At the SCAN+rVV10 level, Mg4NiPtS8 (C2/m) (+1.6% uniaxial strain along [100]) shows a calculated band gap Eg of 0.00 eV.

According to DD-RSH-CAM, trigonal ordered Sc0.125Al0.75Ga0.125N (P3m1) (+2.4% axial strain in the [0001] direction) has a calculated band gap Eg of 4.56 eV.

According to OFR2, tetragonal NbW2CrN2 (P4mm) has an atomic volume of 11.4 Å3/atom.

According to MS1, cubic Kr (krypton) (Fm-3m) (under 8 GPa) (remark: doubtful) has a hole effective mass (harmonic mean over directions) of 1.031 m_e.

According to r2SCAN, monoclinic La4CuPdSn8 (Cm) has a near-Fermi-level density of states (DOS, window half-width ≈ 0.4 eV) of 0.349 states/eV per atom.

At the HSE06 level, tetragonal AgInSe2 (silver indium selenide) (P42/m) shows a density of 4.141 g/cc, a mean nearest-neighbour distance of 2.523 angstrom, a unit-cell edge length a of 6.658 angstrom, a unit-cell parameter c of 6.886 angstrom and a mean bond length between the In site and its 4 nearest neighbours of 2.619 angstrom. Measurements on AgInSe2 (chalcopyrite, I-42d) find a density of 5.81 g/cm³ (X-ray).

At the LAK level, Hf3SnSe7Te (P3m1) (+2.4% biaxial strain in the (0001) plane) shows a calculated band gap Eg of 0.00 eV.

According to OFR2, rhombohedral PbCdSTe (R3m) has a calculated band gap Eg of 0.26 eV.

At the HSE06+D3(BJ) level, monoclinic C12H6Se6 (C2/c) shows an electron band mass of 1.45 m_e.

According to rev-vdW-DF2, rhombohedral Ge3NO4F3 (R3) has an E_form of -1.30 eV/atom.

At the rev-vdW-DF2 level, monoclinic Lu3ScGe4 (Cm) ((010)-plane biaxial strain: -2%) (remark: doubtful: the average over energy may be far from the value at the Fermi level itself, and can even change the other way) shows a near-Fermi-level density of states (DOS, window half-width ≈ 0.2 eV) of 0.473 states/eV per atom.

According to LDA, wurtzite-stannite copper zinc germanium sulfide (Pmn21) has a hole effective mass (harmonic mean over directions) of 0.377 m_e.